{"formula": "diamond cubic Si", "sg": "Fd-3m", "case": "Au on Si's site next to Ga on Si's site, charge -2", "xc": "DFT-r2SCAN", "remark": "such values missed their lab check; one k-point can split like atoms by about 0.3 eV; the frozen core may make Si's shifts 10 to 20% too large", "mean initial-state Si 2p binding energy shift of 3 atoms at 4.9 Å from the defect centre, relative to the pristine crystal [eV]": -0.36}